Task: estimate the rev-vdW-DF2 result for atomic H on C2H5-precovered Ru(0001) (3.9 C2H5/nm²) (surface cell area 1.02 nm²).
Answer: smallest bond length between H of the adsorbate and Ru of the surface 1.88 angstrom

Q: What does vdW-DF2 give for H2 on clean RuAl(110) (molecular adsorption, coverage 1.00 nm⁻²) (remark: partly dissociated, with a bond stretched by over 18%)?
A: The shortest H_ads–Ru_surf bond distance is 1.83 angstrom.